aluminum tantalate (AlTaO<sub>4</sub>) (I4<sub>1</sub>md), ion: O, by: vacancy, directions: 3
functional: a search for hops corrected in HSE06 (with a learned potential, which alone relaxed some or all structures)
remark: here with no correction for the supercell's size
V_O diffusion barrier E<sub>mig</sub> for transport in all three directions at the HSE06 level: 0.87 eV